According to HSE06, a vacancy of O in Si2N2O (space group Cmc21) (charge -1, spin 1/2, about C1 symmetry, nucleus: N with 3 Si at 1.71 to 1.83 Å, 3.52 Å from the atom with the most spin) has an isotropic ¹⁴N hyperfine coupling a of 31.4 MHz, an axial ¹⁴N hyperfine coupling b (A∥ = a + 2b) of 1.35 MHz, a quadrupole coupling eQVzz/h of ¹⁴N of -2.26 MHz, a field-gradient asymmetry η of 0.23, a net spin on the atom (in its Voronoi cell) of 0.043 electrons and a net s spin on the atom (in its PAW sphere) of 0.010 electrons. At the HSE06 level, a P_O center in monoclinic InGaZnO₄ (IGZO) (space group P2/m, #10) (Ga and Zn ordered in rows, charge +2, spin 1/2, on the O site with 2 Ga and 2 Zn at a mean 2.03 Å, about C1 symmetry, nucleus: P with 1 O at 1.61 Å, 1 Zn at 2.30 Å and 2 Ga at 2.32 Å, part of the defect and with the most spin) (remark: this charge is never the stable one; the isotropic part lacks core polarization) shows a principal ³¹P hyperfine value (smallest in size) of -93.3 MHz, a principal ³¹P hyperfine value (middle in size) of -106 MHz and a principal ³¹P hyperfine value (largest in size) of 528 MHz. According to RPBE on r2SCAN geometries, vacancy-mediated migration of Cu in hexagonal MoP (molybdenum phosphide) (space group P6̄m2, #187) (on the Mo sublattice, in a pair with one Mo vacancy) (remark: not checked against measurements; a structure wasn't relaxed in its final electronic state) has a solute-vacancy binding energy (positive if they attract) of 0.17 eV. At the ωB97M-V//ωB97X-D3(BJ) level, the gas-phase dissociation Si(SiH3)F3⁻ → SiF3 + SiH3⁻ (remark: not checked against measurements; the ion is at best metastable) shows a dissociation energy at 0 K of 2.13 eV. According to PBEsol, pseudomorphic Nb/Ir(111) (remark: the same calculation in r2SCAN+rVV10 missed its lab check on wetting) has an energy per atom to add monolayer 1 from the unstrained bulk metal (negative if it wets) of -0.17 eV, an energy per atom to add monolayer 2 from the unstrained bulk metal of 0.20 eV, an energy per atom to add monolayer 3 from the unstrained bulk metal of 0.37 eV, a change in surface energy from the first monolayer, against the bulk metal of -0.42 J/m² and an energy per atom to bury the first monolayer under the substrate's top layer of -0.81 eV. At the HSE06 level, an N dangling bond (backed by two Si) with S in place of the N near the interface of Si3N4 on Si(001) (0.6 Å deep in a-Si₃N₄, measured from interface 2) (remark: one site in one model; not checked against measurements) shows a passivation reaction energy (negative if exothermic) exchanging atoms with orthorhombic S8 and N2 molecules (Fermi level at mid-gap of Si) of 0.87 eV. According to RPBE, a single Ir adatom at a B-type step on Ir(111) with 50% W in the edge row, at every other site (remark: the added element's arrangement is assumed) has an energy at the step's foot relative to the terrace of -1.081 eV. According to LAK on r2SCAN geometries, an O atom (bonded to 2 Ga and 1 Zn; 3.92 Å from the defect) at an O vacancy (charge 0; the missing O was bonded to 3 Ga; nearest metals Ga at 1.4 Å, Ga at 1.6 Å, Ga at 2.3 Å, Ga at 3.4 Å and Zn at 3.4 Å) in amorphous Ga-Zn-O with Ga:Zn = 2:1 (remark: such values missed their lab check; a learned potential made the glass) has a quadrupole coupling C_Q of ¹⁷O of 5.73 MHz. At the rev-vdW-DF2 level, the loss of one H atom from adsorbed CHNH₂ to the N/Ti-terminated TiN(100) surface, leaving CNH₂* and H* (remark: not checked against measurements) shows a reaction energy (each species adsorbed separately) of 1.19 eV. At the r2SCAN+rVV10//rev-vdW-DF2 level, Al(CH3CH(CH2)CH3)2(CH3CH(CH3)O) adsorbed on Al-terminated Al3Ti(110) (remark: the same calculation in rev-vdW-DF2 missed its lab check on binding energies; some starts fell apart, so it may be short-lived) shows a harmonic free energy of adsorption at 10 Pa (200 °C) of -0.61 eV, a harmonic free energy of adsorption at 10 Pa (300 °C) of -0.31 eV and a harmonic free energy of adsorption at 10 Pa (400 °C) of -0.01 eV. According to PBEsol + Boltzmann transport, bcc Mo(211) under a thin melt-quenched Si3N4 layer (layer of 48 atoms per nm², mean of 2 samples, 146 Å² surface cell) (remark: the same calculation in r2SCAN missed its lab check; a learned potential made the layer) has a diffuseness 1 - p of electron scattering (share of drift momentum lost, 0 if specular) of 0.754, an added resistivity times thickness per surface of a thick film (averaged over current directions) of 8.40 μΩ cm nm, an added resistivity times thickness per surface of a thick film (current along [1-1-1]) of 7.44 μΩ cm nm and an added resistivity times thickness per surface of a thick film (current along [01-1]) of 9.36 μΩ cm nm. According to LAK on r2SCAN+rVV10 geometries, 2H-WSe2 (P63/mmc) with V on 3.12% of the W sites (5.0×10²⁰ cm⁻³) (bulk layered crystal, periodic array of neutral dopants, at the undoped r2SCAN+rVV10 lattice, no spin-orbit coupling) (remark: not checked against measurements; the sampled k-points may miss some valleys) has a Fermi level below the valence band edge of 0.226 eV and a Fermi level below the conduction band edge of 1.379 eV. At the LDA level, a (110) SrO/BaO superlattice in the rock-salt structure (2 and 2 cation planes in turn, stress-free, space group Pmmn, pseudocubic axes a ≤ b, single domain at 0 K and fixed strain) (remark: not checked against measurements) shows a lowest principal static permittivity of 32.2, a middle principal static permittivity of 37.9 and a highest principal static permittivity of 52.9. At the r2SCAN level, the (Hᵢ + Hᵢ) complex in sapphire (aluminum oxide) (q = 0) (remark: such values missed their lab check) shows an initial-state O 1s binding-energy shift from the perfect crystal (mean over 4 atoms 2.1 Å from the defect's centre, the lower in value of 2 sorts there) of -0.03 eV and an initial-state O 1s binding-energy shift from the perfect crystal (mean over 2 atoms 2.1 Å from the defect's centre, the higher in value of 2 sorts there) of 0.06 eV. According to rev-vdW-DF2, MoBr_ad on the Si-terminated (112) facet of tetragonal MoSi₂ in the presence of 7.3 preadsorbed silicon atoms per nm² (A = 1.24 nm²) (remark: the search may have missed a lower arrangement of the layer) has a shortest bond from adsorbate Mo to surface Si of 2.45 Å, a shortest bond from adsorbate Mo to surface Mo of 3.17 Å and a Mo-Br bond length within the adsorbate of 2.48 Å. According to DD-r2SCAN, a V_O center in beta-gallium(III) oxide (O site with 3 Ga ligands, mean bond length 1.91 Å, net spin moment 1 μB when the charge is +1 and 0 μB when it is 0, metastable geometry at charge 0) (remark: one charge is never the lowest (negative U); the host also self-traps holes; such values missed their lab check) has an emission width at 0 K (hole capture at charge 0) of 0.54 eV. According to r2SCAN+rVV10, the reaction Cl* + H* → HCl(g) (recombinative desorption) at neighbouring atoms of two dimers in one row (Ge-Cl and Ge-H) on Si(001) 2×1 surface with the first layer replaced by Ge, without co-adsorbates (surface supercell of 2.36 nm²) has a zero-point correction to the activation barrier of -0.06 eV and a zero-point correction to the reaction energy (to the separated products) of -0.06 eV. According to r2SCAN+rVV10, the reaction C2H5* → H* + C2H4(g) (β-hydride elimination; the group's β H atom goes to a surface As atom that is bonded to its site) at two bonded surface atoms (Al-C2H5 and bare As) on otherwise clean (110)-oriented AlAs surface (surface supercell of 1.36 nm²) has a H-As distance at the transition state (a bond that the reaction forms) of 1.61 Å, a C-H distance at the transition state (a bond that the reaction breaks) of 1.82 Å, a Al-C distance at the transition state (a bond that the reaction breaks, shorter of two) of 2.03 Å, a Al-C distance at the transition state (a bond that the reaction breaks, longer of two) of 2.84 Å and a lower bound on the transition state's imaginary frequency of 687 cm-1. According to LDA on r2SCAN geometries, the four-layer ABAB-stacked (hexagonal) inclusion on (111) in cubic Pt (platinum) (space group Fm3̄m, #225) (both boundaries taken together) (remark: not checked against measurements) has a fault energy of 713 mJ/m². At the LAK on r2SCAN geometries level, an O atom (bonded to 2 Ga and 1 Zn; 2.91 Å from the defect) at an O vacancy holding one H (charge +1; as H on metal; the missing O was bonded to 2 Ga and 2 Zn; nearest metals Ga at 1.7 Å, Zn at 2.5 Å, Zn at 2.7 Å, Zn at 3.4 Å and Ga at 3.6 Å) in amorphous Ga-Zn-O with Ga:Zn = 1:2 (remark: such values missed their lab check; a learned potential made the glass; includes a lasting rearrangement of the glass) shows a quadrupole coupling C_Q of ¹⁷O of 4.87 MHz. According to HSE06, a Si atom (bonded to 1 H at 1.47 Å and 3 Si at 2.27 to 2.31 Å; 1.0 Å into the Si from the Si/SiO2 interface at the channel's upper face) in a stack of HfO₂/nitrided SiO₂/Si(001) (remark: one small model of the interface) has an intrinsic-atomic-orbital (IAO) charge of Si (ground state) of 0.09 e. According to r2SCAN-D4/SMD//B3LYP-D4, the aqueous cleavage of the Si-C bond of SiF3-CH3 (a cluster model of a low-k organosilicate) by OH⁻ (no further explicit waters, etchant at 1 mol/L, associative path) (remark: this method missed its lab check; the change with temperature is unreliable; with so few waters the separated reactants lie too high, so the etchant seems too reactive) has a log10 of the Eyring rate per bond in s⁻¹ (80 °C, 1 mol/L of etchant) of -7.3. At the ωB97X-D3(BJ) level, the gas-phase reaction MoF6 + cyclo[NHSiH2NHSiH2] → Mo(cyclo[NSiH2NHSiH2])F5 + HF (second reactant: a molecular model of a silazane ring of two Si; surface modeled: silicon nitride) (remark: a structure keeps a stray imaginary mode) shows an activation entropy at 298 K and 1 bar (from separated reactants, singlet path) of -169.8 J/(mol K) and a zero-point contribution to the activation enthalpy (from separated reactants, singlet path) of -0.4 kJ/mol. At the r2SCAN level, titanium segregated at the Ru(0001)∥O-terminated α-quartz SiO₂(0001) coincidence interface (solute on the most open Ru site, one per 0.82 nm², 13:4 cell match, 13.9° rotation, SiO₂ strain -0.9% and -0.9%) (remark: not checked against measurements; an idealized interface, with no sites tried inside the SiO2; a lower, rearranged form isn't counted; the solute relaxes over 1 Å off that site) shows a segregation energy from a substitutional site in bulk Ru (negative if bound) of -2.54 eV.